DFT results

zinc-blende SiGe, Si monovacancy, an ordered alloy, charge +1, spin 1/2, about C3v symmetry, nucleus: Ge with 4 Si at 2.40 to 2.41 Å, 4.0 Å from the atom with the most spin, mean of 3 alike
functional: HSE
remark: sensitive to the k-mesh
spin density integrated over the atom's Voronoi cell: 0.035 electrons
s contribution to the site's PAW-sphere spin magnetisation: 0.003 electrons
p contribution to the site's PAW-sphere spin magnetisation: 0.019 electrons
d-orbital spin population in the atom's PAW sphere: 0.001 electrons

diamond cubic Si [Fd-3m], B on Si's site next to interstitial Fe, charge 0, spin 3/2, about C3v symmetry, nucleus: Si with 1 B at 2.13 Å, 3 Si at 2.37 to 2.47 Å and 1 Fe at 2.56 Å, 2.56 Å from the atom with the most spin, mean of 3 alike
functional: PBEsol on HSE06 geometries
spin density integrated over the atom's Voronoi cell: 0.024 electrons

diamond-cubic Ge [Fd3̄m], monovacancy paired with F in an interstitial position, at the measured lattice, charge -2, spin 1/2, about C1 symmetry, nucleus: F with 1 Ge at 1.80 Å, part of the defect, 2.6 Å from the atom with the most spin
functional: PBEsol on HSE06 geometries
remark: probably depends on the cell's size; sensitive to the k-mesh
spin density integrated over the atom's Voronoi cell: 0.017 electrons

tetragonal HfSiO₄ [I4₁/amd], N dopant on an O site paired with an O monovacancy, charge 0, spin 1/2, about Cs symmetry, nucleus: Hf with 6 O at 2.05 to 2.26 Å and 1 N at 2.11 Å, 3.05 Å from the atom with the most spin
functional: r²SCAN on HSE06 geometries
remark: this charge is never the stable one
spin density integrated over the atom's Voronoi cell: 0.032 electrons

4H-SiC, Mg dopant on a Si site paired with H in an interstitial position, 4H polytype, charge 0, spin 1/2, on the quasi-cubic site of Si, about C1 symmetry, nucleus: Mg with 1 H at 1.75 Å and 5 C at 2.00 to 2.60 Å, part of the defect, 2.07 Å from the atom with the most spin
functional: DD-PBE0 on HSE06 geometries
spin density integrated over the atom's Voronoi cell: 0.047 electrons

beta-Si3N4 [P63/m], Al on Si's site next to interstitial O, charge 0, spin 1/2, about C1 symmetry, nucleus: Si with 4 N at 1.71 to 1.81 Å, 2.67 Å from the atom with the most spin
functional: DD-PBE0 on HSE06 geometries
spin density integrated over the atom's Voronoi cell: 0.009 electrons

monoclinic HfO₂ [P2₁/c], C dopant on an O site paired with a F dopant on an O site, charge 0, spin 1/2, on the O site with 4 Hf at a mean 2.20 Å and the O site with 3 Hf at a mean 2.08 Å, about C1 symmetry, nucleus: Hf with 5 O at 2.02 to 2.27 Å, 1 C at 2.19 Å and 1 F at 2.34 Å, 2.19 Å from the atom with the most spin
functional: HSE
remark: this charge is never the stable one
spin density integrated over the atom's Voronoi cell: 0.028 electrons
s contribution to the site's PAW-sphere spin magnetisation: 0.001 electrons
p contribution to the site's PAW-sphere spin magnetisation: 0.002 electrons
d-orbital spin population in the atom's PAW sphere: 0.020 electrons

ZrSiO4 [I41/amd], vacancy of Zr, charge -3, spin 1/2, about Cs symmetry, nucleus: Si with 4 O at 1.60 to 1.69 Å, 1.69 Å from the atom with the most spin
functional: r²SCAN on HSE06 geometries
remark: this charge is never the stable one; the state is in doubt
spin density integrated over the atom's Voronoi cell: -0.009 electrons

α-quartz SiO2 [P3221], Zr on Si's site next to a vacancy of O, charge +1, spin 1/2, about C1 symmetry, nucleus: Si with 3 O at 1.58 to 1.59 Å, with the most spin
functional: r²SCAN on HSE06 geometries
remark: this charge is never the stable one
spin density integrated over the atom's Voronoi cell: 0.445 electrons

alpha-Al₂O₃, La dopant on an Al site, charge +2, spin 1, about C1 symmetry, nucleus: La with 10 O at 2.13 to 3.02 Å, part of the defect, 4.14 Å from the atom with the most spin
functional: DD-PBE0 on HSE06 geometries
spin density integrated over the atom's Voronoi cell: 0.044 electrons

rutile TiO2 [P42/mnm], Cu on Ti's site, charge +2, spin 5/2, about C1 symmetry, nucleus: Cu with 6 O at 1.95 to 1.97 Å, part of the defect and with the most spin
functional: DD-PBE0 on HSE06 geometries
remark: a lower, rearranged state exists
spin density integrated over the atom's Voronoi cell: 1.036 electrons

sinoite (Si₂N₂O), C dopant on a N site paired with a C dopant on a N site, charge +1, spin 1/2, about C1 symmetry, nucleus: Si with 1 O at 1.59 Å, 1 N at 1.70 Å and 2 C at 1.82 to 1.84 Å, 1.82 Å from the atom with the most spin
functional: HSE
remark: this charge is never the stable one
spin density integrated over the atom's Voronoi cell: 0.024 electrons
s contribution to the site's PAW-sphere spin magnetisation: -0.002 electrons
p contribution to the site's PAW-sphere spin magnetisation: -0.006 electrons
d-orbital spin population in the atom's PAW sphere: 0.011 electrons

cubic Y2O3 [Ia-3], N on O's site, charge +3, spin 1, about C1 symmetry, nucleus: Y with 5 O at 2.12 to 2.28 Å and 1 N at 2.68 Å, 2.68 Å from the atom with the most spin
functional: r²SCAN on HSE06 geometries
remark: this charge is never the stable one
spin density integrated over the atom's Voronoi cell: 0.009 electrons

3C-GaP, Ga monovacancy, charge -1, spin 1, about C3v symmetry, nucleus: Ga with 4 P at 2.36 to 2.37 Å, 4.58 Å from the atom with the most spin, mean of 6 alike
functional: PBEsol on HSE06 geometries
spin density integrated over the atom's Voronoi cell: 0.000 electrons

monoclinic InGaZnO₄ [P2/m], Al dopant on a Ga site paired with a N dopant on an O site, Ga and Zn ordered in rows, charge +2, spin 1/2, on the O site with 2 Ga and 2 Zn at a mean 1.99 Å, about Cs symmetry, nucleus: Al with 4 O at 1.76 to 2.04 Å and 1 N at 1.85 Å, part of the defect, 1.85 Å from the atom with the most spin
functional: HSE
spin density integrated over the atom's Voronoi cell: 0.001 electrons
s contribution to the site's PAW-sphere spin magnetisation: -0.002 electrons
p contribution to the site's PAW-sphere spin magnetisation: -0.002 electrons